DFT results

Na5Li3S4 (Pm) by DFT-PBEsol => formation enthalpy -1.14 eV/atom
Ca2Si3 (C2/m) by DFT (LDA) (remark: doubtful: it includes the strain energy of another functional's geometry) => formation enthalpy -0.19 eV/atom
CaZrP2 (R-3m) by MS0 (remark: doubtful: it includes the strain energy of another functional's geometry) => formation enthalpy -1.36 eV/atom
MgGeSe2 (P-3m1) by vdW-DF3-opt2 => formation enthalpy -0.73 eV/atom
LaAlTa2O8 (Cmmm) by DFT-PBEsol => formation enthalpy -2.97 eV/atom
MgHf3N4 (Pm-3m) by RPA@r2SCAN => formation enthalpy -1.71 eV/atom
AuPS2 (Cm) by DFT (LDA) (remark: doubtful: it includes the strain energy of another functional's geometry) => formation enthalpy -0.16 eV/atom
In3Ga2AlP2As4 (P1) by DFT (r2SCAN) => formation enthalpy -0.44 eV/atom